When CH2CH2I on CH2CHCH2-precovered Ru(0001) (2.9 CH2CHCH2/nm²) (A = 1.02 nm²) is calculated with optB88-vdW//rev-vdW-DF2 (remark: the same calculation in rev-vdW-DF2 missed its lab check on clean surfaces; an adsorbed state may be short-lived), the formation energy relative to CH4(g), HI(g) and H2(g) is 1.14 eV.
We ran r2SCAN on interstitial oxygen near the interface between amorphous Al2O3 and the underlying amorphous SiO2 (interface 1, 2.7 Å into a-Al2O3, bonds to 1 Al + 1 Si (q = 0) and to 3 Al (q = -2), Fermi energy at the top of the a-Al2O3 valence band, relative to O2 molecules) (remark: one site in one model; includes a wider rearrangement of the stack; not converged with the cell's size; not checked against measurements) and found that its E^f (q = -2) is 1.84 eV.
We ran optB88-vdW//rev-vdW-DF2 on the reaction CHC* → CH* + C* on Rh(100) (remark: not checked against measurements) and found that its ΔE of reaction with adsorbates at infinite separation is -0.72 eV.
We ran harmonic transition-state theory on r2SCAN+rVV10//rev-vdW-DF2 on the reaction HfCp2Cl2* + H* → HfCp2Cl* + HCl* on Hf/N-terminated HfN(100) (remark: the same calculation in rev-vdW-DF2 missed its lab check on barriers; only an estimate, as no saddle converged; a reactant or product has no intact minimum) and found that its log10 of the site-normalized forward rate constant in s⁻¹ at unit coverages, 200 °C is -13.7, its log10 of the site-normalized forward rate constant in s⁻¹ at unit coverages, 300 °C is -9.2 and its log10 of the site-normalized forward rate constant in s⁻¹ at unit coverages, 400 °C is -6.0.
We ran r2SCAN on a regular As-As bond with added H near the interface of Al2O3 on As-terminated GaAs(001) (1.0 Å into the GaAs from interface 1, the upper As-terminated (001) face of GaAs against Al2O3) (remark: one site in one model; a metastable level in HSE06; the same calculation in HSE06 missed its lab check) and found that its thermodynamic charge transition level ε(0/-1) referenced to the GaAs valence band maximum is 0.04 eV.
We ran optB88-vdW//rev-vdW-DF2 on the surface reaction HN(CH3)2(ads) → N(CH3)2(ads) + H(ads) on ScSi(010) with mixed Sc/Si termination (c < a < b) (remark: the same calculation in rev-vdW-DF2 missed its lab check) and found that its activation energy from the adsorbed reactant is 0.95 eV and its ETS − E(gas-phase reactant) is -0.30 eV.
When a bilayer of HfSSe (S-Hf-Se from the bottom) on HfSSe (Se-Hf-S from the bottom) sliding from AcB CaB to AcB AbC stacking (sites lettered from the bottom, anions in capitals) is calculated with rev-vdW-DF2 (remark: the same calculation in r2SCAN+rVV10 missed its lab check; sensitive to the choice of valence shells), the shear domain wall width (Frenkel-Kontorova model) is 4.64 nm.
We ran r2SCAN on HSE06 geometries on a defect pair of Sn substituting for Hf and Si substituting for Hf in monoclinic hafnia (charge +1, spin 1/2, about C1 symmetry, nucleus: O with 1 Si at 1.67 Å and 2 Hf at 2.21 to 2.76 Å, 2.14 Å from the atom with the most spin) (remark: in a test radical the isotropic part was over 25% off the all-electron value) and found that its isotropic hyperfine parameter a for ¹⁷O is -77.1 MHz and its anisotropic part b of the ¹⁷O hyperfine interaction (A∥ = a_iso + 2b) is -56.0 MHz.
We ran HSE06-D3(BJ)//r2SCAN+rVV10 on the etch step (*Ge)(*Si)(*SiCl)GeCl + Cl(g) → (*Ge)(*SiCl)GeCl2 + *Si• (Cl• breaking the Ge-Si back bond, from the Ge side) on Cl-terminated Si0.5Ge0.5(100)-(2×1) surface with one Cl per dimer atom (at a site where one Ge atom starts bonded to Cl at 2.16, Si at 2.41, Si at 2.47, Ge at 2.44 Å, 1.22 nm² cell) (remark: not checked against measurements; its electronic state is in doubt; one random arrangement of the alloy; other bonds change too; without the halogen atom's spin-orbit coupling) and found that its energy change from the separated reactants to the product is -1.21 eV.
We ran r2SCAN with a full core hole on an O atom (neighbours In at 2.12 Å (which has 5 O), In at 2.18 Å (6 O), In at 2.22 Å (5 O), In at 2.23 Å (6 O); 2.38 Å from the defect) at an O vacancy (charge +2; the missing O was bonded to 3 In and 1 Zn; nearest metals Zn at 1.9 Å, In at 2.1 Å, In at 2.4 Å, In at 2.9 Å and In at 3.3 Å) in amorphous In-Zn-O with In:Zn = 2:1 (remark: such values missed their lab check; a learned potential made the glass; includes a lasting rearrangement of the glass) and found that its defect-induced shift of the same atom's O K-edge onset is 0.38 eV and its shift in the center of gravity of the O K-edge absorption relative to the same atom without the defect is -0.19 eV.
We ran DLPNO-CCSD(T)/CBS//B3LYP-D4 plus ωB97M-V/SMD solvation on the cleavage of the Si-N bond in Si(OH)3-NHSiH3 (a Si3N4 model cluster) by aqueous F⁻ (2 additional explicit water molecules, 1 M etchant, associative mechanism) (remark: this method missed its lab check) and found that its G_rel of the product complex (25 °C, reference: infinitely separated reactants) is -15.4 kJ mol⁻¹.
When a Cl atom (bonded to Al, and to Ge of the surface) of intact adsorbed AlMe2Cl on p(2×2) asymmetric-dimer reconstruction of clean Ge(100) (surface coverage 0.78 nm⁻²) is calculated with r2SCAN ΔSCF on r2SCAN+rVV10 geometries (remark: not checked against measurements; at best metastable, as a reacted form is lower), the ΔEB(Cl 2p3/2) relative to gaseous Me2AlCl, Cl bonded to Al is -1.52 eV, the initial-state part of the Cl 2p3/2 shift (relative to Cl bonded to Al in gaseous AlMe2Cl) is 1.01 eV and the final-state (screening) part of the Cl 2p3/2 shift (relative to Cl bonded to Al in gaseous AlMe2Cl) is -2.53 eV.
When gaseous WO2(NEt2)2⁻ (doublet, anion of: bis(diethylamido)dioxotungsten) is calculated with ωB97X-D3(BJ), the lowest Hirshfeld spin population on one diethylamido ligand is 0.09 and the highest Hirshfeld spin population on one diethylamido ligand is 0.11.
We ran HSE06 on interstitial B in ordered AlSb0.75As0.25 (P-43m, #215) (alloy with ordered site occupancies) (remark: a lower state may be missing; this method missed its lab check) and found that its highest stable charge state is 1 e and its q_min (lowest stable charge state) is -1 e.
When Zr on Al's site in wurtzite AlN (P63mc) (charge 0, spin 1/2, about Cs symmetry, nucleus: N with 3 Al at 1.85 to 1.87 Å and 1 Zr at 2.13 Å, 2.13 Å from the atom with the most spin) is calculated with DD-PBE0 on HSE06 geometries (remark: the sign means little, as η is near 1), the ¹⁴N nuclear quadrupole coupling constant is 0.58 MHz.
When Ge on Al's site next to Si on Al's site in α-Al2O3 (R-3c) (in its lowest form at each charge) is calculated with r2SCAN (remark: not checked against measurements), the ε(2-/0) − Ev is 5.85 eV, the pressure derivative of the (0/-2) level position above the valence-band maximum is 48 meV/GPa and the pressure dependence of the (0/-2) level depth below EC, d(EC − ET)/dP is 2 meV/GPa.
We ran ωB97M-V//ωB97X-D3(BJ) on gaseous AlMe2(hmds) (name: (bis(trimethylsilyl)amido)dimethylaluminium) (remark: not checked against measurements) and found that its adiabatic ionisation potential (AIP) is 7.92 eV.
We ran r2SCAN on an O atom (bonded to 3 In; 3.34 Å from the defect) at an O vacancy (charge +2; the missing O was bonded to 2 In and 1 Ga; nearest metals Ga at 2.1 Å, In at 2.2 Å, In at 2.3 Å, In at 3.1 Å and Zn at 3.4 Å) in amorphous In-Ga-Zn oxide (In:Ga:Zn = 3:1:1) (remark: such values missed their lab check; a learned potential made the glass; the sign means little, as η is near 1) and found that its ¹⁷O quadrupole coupling constant (C_Q) is 3.77 MHz and its EFG tensor asymmetry is 0.93.
We ran rev-vdW-DF2 on a bilayer of α-In2Se3-type In2S3 (fourfold side up) on α-In2Se3-type In2S3 (fourfold side down) sliding from AbBcA BaCcB to AbBcA CbAaC stacking (under a vertical pressure of 8 GPa, sites lettered from the bottom, anions in capitals) (remark: not checked against measurements; a layer's own planes slip at some shifts, so it may keep its form only by symmetry) and found that its lattice constant a (taken from the isolated layer and kept fixed) is 3.891 Å, its change in electrostatic potential difference across the slab (vacuum above minus vacuum below) is -60.2 mV and its switchable vertical polarization in 2D (half the absolute difference in areal dipole density between the two states) is 0.267 pC/m.
When a single Cu adatom on Al(111) with Pd in a quarter of its top layer is calculated with PBEsol (remark: the same calculation in r2SCAN+rVV10 missed its lab check on metal adatoms; a lower site may have been missed; the adatom is metastable, as it's lower once it enters or rearranges the surface; the adatom is partly embedded, or the surface buckles under it; probably depends on the cell's size; the added element's arrangement is assumed), the adatom adsorption energy E_ads (gas-phase atom as zero, negative if bound) is -3.725 eV.
We ran harmonic transition-state theory on rev-vdW-DF2 on the reaction TaCp(CO)4* → Ta(cyclo[CCHCHCHCH])(CO)4* + H* on N-terminated ε-TaN(10-11) (remark: this method missed its lab check on barriers; a lower path, on which other bonds change too, may exist) and found that its log10 of the forward rate constant in s⁻¹ at 200 °C is 7.4, its log10 of the forward rate constant in s⁻¹ at 300 °C is 8.5, its log10 of the forward rate constant in s⁻¹ at 400 °C is 9.2 and its log10 of the probability of reaction per surface impingement from the gas at 300 °C is 0.0.
When a Ge3≡Ge• dangling bond near the HfO2/Ge(001) interface (0.7 Å into the Ge from interface 2, the lower (001) face of Ge against HfO2, total charge 0, reaction: Ge-H + H′2 → Ge-H′ + HH′) is calculated with r2SCAN+rVV10 (remark: one path at one site in one model; an end point may not be fully relaxed; more than one step, with one saddle converged; not checked against measurements), the ΔETS relative to a lone neutral passivated DB and H2 gas is 1.10 eV.
When a Ga atom (bonded to 4 O; 3.14 Å from the defect) at an O vacancy holding one H (charge +1; as H on metal; the missing O was bonded to 3 In; nearest metals In at 2.0 Å, In at 2.1 Å, In at 2.4 Å, Ga at 3.1 Å and Zn at 3.3 Å) in amorphous oxide with a metal composition of In:Ga:Zn = 2:3:1 is calculated with LAK on r2SCAN geometries (remark: such values missed their lab check; a learned potential made the glass), the gallium-71 quadrupolar coupling C_Q is -15.0 MHz.
We ran PBE0-D3(BJ)/SMD//B3LYP-D4 on the Al-Sb bond-breaking step in wet etching of AlSb (modeled by the Al(OH)2(H2O)-SbH2 cluster) by liquid water (3 extra explicit H2O, pure water, hydrolysis reaction) (remark: this method missed its lab check; includes the metal's uptake of water; the metal may hold too few waters) and found that its relative Gibbs energy of the intermediate with respect to the separated reactants, with the bond broken and no new group other than water on the metal, at 25 °C is 5.0 kJ mol⁻¹ and its Gibbs free energy of the second transition state (H transfer) relative to the separated reactants at 25 °C is 1.1 kJ mol⁻¹.
When a Zn atom (neighbours O at 1.97, 1.98 and 1.98 Å; H at 1.59 Å; nearest metal Zn at 2.84 Å; 1.59 Å from the defect) at an O vacancy with one H 2.5 Å away (charge -1; as H on metal; the missing O was bonded to 2 In and 2 Zn; the metals nearest to the vacant site are In at 1.6 Å, In at 1.9 Å, In at 2.5 Å, Zn at 2.5 Å and Zn at 2.8 Å) in amorphous oxide with a metal composition of In:Ga:Zn = 5:1:6 is calculated with r2SCAN (remark: not checked against measurements; a learned potential made the glass; it may ionize in a larger cell; metals trap two of the electrons, and in HSE06 such forms are almost never as stable as charge +1; includes a lasting rearrangement of the glass; without the cell's charged background, about 0.2 eV higher per unit of positive charge; with the core hole its sign may differ), the initial-state Zn 1s core-level binding energy shift relative to the Zn average in the defect-free film is 0.32 eV and the Zn 1s BE shift (initial state only, same atom, defective minus pristine) is 0.61 eV.
We ran RPBE//r2SCAN+rVV10 on the reaction Zn* + PEt3(g) → Zn(PEt3)* at a top Zn atom (originally bonded to 5 F) on (110) facet of ZnF2 (cell area 1.65 nm²) (remark: not checked against measurements) and found that its reaction energy ΔE for taking up the ligand is -0.35 eV.
We ran HISS on Si on As's site next to a vacancy of As in zinc-blende GaAs (F-43m) (net spin 1 μB at charge -1 and 0 μB at charge -2, in a metastable form at charge -1) (remark: one charge is never the lowest (negative U); the pair isn't bound at some charges; one vibration describes it poorly; such values missed their lab check) and found that its dimensionless Huang–Rhys coupling constant S for the defect relaxing in charge state -1 from its charge -2 geometry is 69, its effective phonon energy ħΩ in charge state -1, along the -1/-2 configuration coordinate is 11 meV, its dimensionless Huang–Rhys coupling constant S for the defect relaxing in charge state -2 from its charge -1 geometry is 42, its effective phonon energy ħΩ in charge state -2, along the -1/-2 configuration coordinate is 13 meV and its photoluminescence linewidth at 0 K for recombination of a valence-band hole with the defect in charge state -2 is 0.11 eV.
When an O atom (bonded to 3 In and 1 Zn; 3.29 Å from the defect) at interstitial H (charge +1; as a hydroxyl; nearest metals Zn at 2.5 Å, Zn at 2.5 Å, In at 2.6 Å, Zn at 2.9 Å and Zn at 2.9 Å) in amorphous In-Zn oxide (In:Zn = 1:1) is calculated with r2SCAN (remark: not checked against measurements; a learned potential made the glass; without the cell's charged background, about 0.2 eV higher per unit of positive charge; with the core hole its sign may differ), the initial-state O 1s core-level binding energy shift relative to the O average in the defect-free film is -0.04 eV and the O 1s BE shift (initial state only, same atom, defective minus pristine) is 0.32 eV.
When a defect pair of interstitial H and Li substituting for Ga in beta-gallium(III) oxide (C2/m, #12) (at the Ga site with 4 O neighbors (average distance 1.84 Å), spin moment 2 μB in the +1 charge state and 1 μB in the 0 charge state) is calculated with r2SCAN (remark: from an extrapolated curve; such barriers missed their lab check, and real ones can be far lower), the electron capture barrier from Marcus theory (initial charge state +1) is 1.14 eV.
When amorphous Si3N4 with one added W atom (cell average, taking the minimum-energy configuration from each cell) is calculated with PBEsol on r2SCAN geometries (remark: not checked against measurements; a learned potential made the glass; the guest binds to a flaw of the glass in some cells; inside a band), the ε(3+/4+) − Ev is -0.06 eV.
We ran HSE06 on r2SCAN geometries on an O atom (bonded to 2 In and 2 Zn; 3.02 Å from the defect) at interstitial H (charge +1; as a hydroxyl; nearest metals Zn at 2.4 Å, In at 2.5 Å, Zn at 2.7 Å, In at 2.7 Å and Ga at 3.0 Å) in amorphous In-Ga-Zn oxide (In:Ga:Zn = 2:1:3) (remark: such values missed their lab check; a learned potential made the glass; includes a lasting rearrangement of the glass) and found that its ¹⁷O quadrupole coupling constant (C_Q) is -3.24 MHz.
When Co diffusion along the coincidence interface of Rh(111) with β-Si3N4(0001) (matched at 25:3 surface cells, rotated by 30°, Si3N4 strained by 2% and 2%) is calculated with RPBE (remark: the same calculation in r2SCAN missed its lab check; an idealized interface), the segregation energy relative to the most stable site in bulk Rh (negative = favourable) is -0.23 eV.